{"formula": "interstitial N near the a-SiO2/a-InGaZnO4 interface", "case": "1.8 Å into the amorphous InGaZnO4 from interface 2, bonded to 1 Ga + 2 O at charge +3, bonded to 1 In + 1 O + 1 Si + 1 Zn at charge -1", "xc": "HSE06", "remark": "one site in one model; the glass itself may hold the carrier; this method missed its lab check; includes rebonding", "optical (vertical) transition level ε_opt(+1→0) with respect to the valence band maximum of amorphous InGaZnO4 [eV]": 3.52, "ionic relaxation energy in charge state 0 after a vertical transition from charge state +1 [eV]": 1.62, "optical (vertical) transition level ε_opt(0→+1) with respect to the valence band maximum of amorphous InGaZnO4 [eV]": 0.48, "ionic relaxation energy in charge state +1 after a vertical transition from charge state 0 [eV]": 1.43, "mass-weighted distortion ΔQ (+1/0) [amu^½ Å]": 5.0}